DFT results

At the RPBE level, intermetallic Ag$_3$Cu$_3$Al$_2$ (Pmm2) shows a density of states within about 0.2 eV of the Fermi energy of 0.315 states/eV per atom.

At the DFT-PBE level, ZrCuPb2 (P4/nmm) shows a density of states within about 0.2 eV of the Fermi energy of 0.544 states/eV per atom, a G$_H$ of 25.98 GPa, a VRH-averaged elastic modulus E of 70.03 GPa, an elastic stiffness constant C$_{11}$ of 115.1 GPa, an elastic stiffness constant C$_{12}$ of 60.01 GPa and an elastic stiffness constant C$_{13}$ of 56.60 GPa.

At the DFT-r2SCAN level, intermetallic LaSnPb$_2$ (P4/mmm) shows a density of states within about 0.2 eV of the Fermi energy of 0.607 states/eV per atom, a G$_H$ of 23.32 GPa, a VRH-averaged elastic modulus E of 61.20 GPa, an elastic stiffness constant C$_{11}$ of 76.84 GPa, an elastic stiffness constant C$_{12}$ of 44.02 GPa and an elastic stiffness constant C$_{13}$ of 43.57 GPa.

According to DFT (LDA), the niobium zirconium oxide NbZrO$_4$ (P4/mmm) (+3.6% [110] uniaxial strain, lateral dimensions fixed) has a density of states within about 0.2 eV of the Fermi energy of 0.715 states/eV per atom.

At the DFT-PBE level, TiNbO4 (Cmmm) shows a density of states within about 0.2 eV of the Fermi energy of 0.607 states/eV per atom.

According to DFT-PBE, a freestanding sheet of TiZrPTe$_2$ has a density of states within about 0.2 eV of the Fermi energy of 0.460 states/eV per atom.

According to DFT-PBE, the copper zinc fluoride CuZnF$_3$ (Cmcm) (under 16 GPa) (remark: doubtful) has a density of states within about 0.2 eV of the Fermi energy of 0.168 states/eV per atom.

At the PBE+D3(BJ) level, MoReS4 (P-6m2) (at 2 GPa) shows a density of states within about 0.2 eV of the Fermi energy of 0.523 states/eV per atom.

At the DFT-PBE level, CaPd2P2 (I4/mmm) shows a density of states within about 0.2 eV of the Fermi energy of 0.375 states/eV per atom.

At the DFT (LDA) level, the mercury bismuth sulfide HgBiS$_2$ (P3m1) shows a density of states within about 0.2 eV of the Fermi energy of 0.403 states/eV per atom and a Fermi velocity averaged over the Fermi surface of 4.518 10⁵ m/s.

According to DFT-PBE, cobalt monoaluminide (P2$_1$3) (+4.5% (111) biaxial strain) has a density of states within about 0.2 eV of the Fermi energy of 0.932 states/eV per atom.

According to revPBE, InBSb$_2$ (R3m) has a density of states within about 0.2 eV of the Fermi energy of 0.200 states/eV per atom and a Fermi velocity averaged over the Fermi surface of 4.388 10⁵ m/s.

At the SCAN level, intermetallic IrAg$_2$Ni (Pmm2) (under 12 GPa) shows a density of states within about 0.2 eV of the Fermi energy of 0.815 states/eV per atom.

At the DFT (LDA) level, indium metal (I$\bar{4}$3d) (-3% biaxial (001) strain at constant perpendicular cell length) (remark: doubtful: the k-mesh, or the interpolation on it, may be too coarse) shows a density of states within about 0.2 eV of the Fermi energy of 0.480 states/eV per atom.

According to rSCAN, the tungsten arsenide W$_2$As$_3$ (C2/m) has a density of states within about 0.2 eV of the Fermi energy of 0.329 states/eV per atom.

According to rVV10, MoTi2Se6 (C2/m) has a density of states within about 0.2 eV of the Fermi energy of 0.642 states/eV per atom.